First-principles data

r²SCAN predicts that the P(B) defect in BN (F-43m, #216) (net charge +2 e) has an off-centre shift of phosphorus relative to the lattice site of 0.00 Å.
r²SCAN predicts that P on Al's site in zinc-blende AlAs (F-43m) (neutral) has an off-centre shift of phosphorus relative to the lattice site of 0.00 Å.
r²SCAN predicts that the P(Ga) defect in monoclinic Ga2O3 (charge state q = +2, on a Ga lattice site with tetrahedral coordination) has an off-centre shift of phosphorus relative to the lattice site of 0.05 Å.
r²SCAN gives the P(Al) defect in 2H-AlN (net charge +2 e) an off-centre shift of phosphorus relative to the lattice site of 0.01 Å.